DFT results

We ran DFT-r2SCAN on tetragonal RbO2 (I4/mmm, no. 139) and found that its rigidity modulus is 10 GPa and its Young's modulus of elasticity is 27 GPa.
When monoclinic La8(CN2)11I2 (C2/m, no. 12) is calculated with r2SCAN+rVV10, the rigidity modulus is 23 GPa and the Young's modulus of elasticity is 58 GPa.
We ran DFT-r2SCAN on tetragonal UFe2Si2 (I4/mmm, no. 139) and found that its rigidity modulus is 36.7 GPa and its Young's modulus of elasticity is 100 GPa.
We ran r2SCAN+U on orthorhombic MnTiO2F2 (Pmmm, no. 47) and found that its rigidity modulus is 57 GPa and its Young's modulus of elasticity is 150 GPa.
When FeB2O4 (P-1) is calculated with r2SCAN+U, the rigidity modulus is 88 GPa and the Young's modulus of elasticity is 226 GPa.
We ran r2SCAN+rVV10 on tetragonal ordered CuI0.5Cl0.5 (P-4m2, no. 115) and found that its rigidity modulus is 12 GPa and its Young's modulus of elasticity is 34 GPa.
We ran DFT-r2SCAN on LiCaAs (Pnma) and found that its rigidity modulus is 36.6 GPa and its Young's modulus of elasticity is 87 GPa.
When monoclinic Ba10Tb6O15I8 (P2/m, no. 10) is calculated with r2SCAN+rVV10, the rigidity modulus is 14.6 GPa and the Young's modulus of elasticity is 36.8 GPa.
When Na8Li15F23 (P-1) is calculated with r2SCAN+rVV10, the rigidity modulus is 21.5 GPa and the Young's modulus of elasticity is 54.3 GPa.
We ran DFT-r2SCAN on monoclinic AlSbOF4 (P2_1, no. 4) and found that its rigidity modulus is 27 GPa and its Young's modulus of elasticity is 60 GPa.
We ran DFT-r2SCAN on tetragonal Mg2Pt (I4/mcm, no. 140) and found that its rigidity modulus is 43.3 GPa and its Young's modulus of elasticity is 109 GPa.
When orthorhombic GdRhAs (Pnma, no. 62) is calculated with DFT-r2SCAN, the rigidity modulus is 62 GPa and the Young's modulus of elasticity is 161 GPa.
When cubic Sr2InTaO6 (Fm-3m, no. 225) is calculated with DFT-r2SCAN, the rigidity modulus is 86.6 GPa and the Young's modulus of elasticity is 221 GPa.
When pyrite-type NiSe2 (Pa-3) is calculated with DFT-r2SCAN, the rigidity modulus is 55 GPa and the Young's modulus of elasticity is 133 GPa.
When tetragonal ThCoGe (P4/nmm, no. 129) is calculated with DFT-r2SCAN, the rigidity modulus is 53.9 GPa and the Young's modulus of elasticity is 136 GPa.
When trigonal PrAl2Si2 (P-3m1, no. 164) is calculated with DFT-PBE, the rigidity modulus is 39 GPa and the Young's modulus of elasticity is 100 GPa.
When tetragonal Cs2SrTa2O7 (I4/mmm, no. 139) is calculated with r2SCAN+rVV10, the rigidity modulus is 55 GPa and the Young's modulus of elasticity is 136 GPa.
When rhombohedral TlYZr3S8 (R-3m, no. 166) is calculated with r2SCAN+rVV10, the rigidity modulus is 20 GPa and the Young's modulus of elasticity is 48 GPa.
When orthorhombic MoCr2C2 (Pnma, no. 62) is calculated with DFT-PBE, the rigidity modulus is 179 GPa and the Young's modulus of elasticity is 454 GPa.
When monoclinic Ag3AuTe2 (Pc, no. 7) is calculated with r2SCAN+rVV10, the rigidity modulus is 12 GPa and the Young's modulus of elasticity is 31 GPa.
When rhombohedral HfWC2 (R-3m, no. 166) is calculated with DFT-PBE, the rigidity modulus is 210 GPa and the Young's modulus of elasticity is 512 GPa.
When tetragonal Yb2AlSi2 (P4/mbm, no. 127) is calculated with DFT-r2SCAN, the rigidity modulus is 64 GPa and the Young's modulus of elasticity is 150 GPa.
We ran DFT-r2SCAN on hexagonal Ni6Ge2As (P-62m, no. 189) and found that its rigidity modulus is 40 GPa and its Young's modulus of elasticity is 111 GPa.
We ran DFT-r2SCAN on orthorhombic LaGe (Cmcm, no. 63) and found that its rigidity modulus is 36 GPa and its Young's modulus of elasticity is 90 GPa.
When MnO2 (I41/amd) is calculated with r2SCAN+U, the rigidity modulus is 100 GPa and the Young's modulus of elasticity is 255 GPa.
When rhombohedral CoAuCl3 (R-3c, no. 167) is calculated with DFT-r2SCAN, the rigidity modulus is 20 GPa and the Young's modulus of elasticity is 53 GPa.
When Tm2Au5 (C2/m) is calculated with DFT-PBE, the rigidity modulus is 31.5 GPa and the Young's modulus of elasticity is 86 GPa.
We ran DFT-PBE on MgB4N4 (P-3m1) and found that its rigidity modulus is 267 GPa and its Young's modulus of elasticity is 608 GPa.
When CaMo2O7 (Cmme) is calculated with DFT-r2SCAN, the rigidity modulus is 17 GPa and the Young's modulus of elasticity is 40 GPa.
We ran DFT-r2SCAN on orthorhombic Gd3Au4Ge4 (Immm, no. 71) and found that its rigidity modulus is 47 GPa and its Young's modulus of elasticity is 123 GPa.
When rhombohedral Ta5W2Re2Sn (R-3m, no. 166) is calculated with DFT-r2SCAN, the rigidity modulus is 101 GPa and the Young's modulus of elasticity is 268 GPa.
When Mg2Cu4ZnPb (P63/mmc) is calculated with DFT-r2SCAN, the rigidity modulus is 31 GPa and the Young's modulus of elasticity is 83 GPa.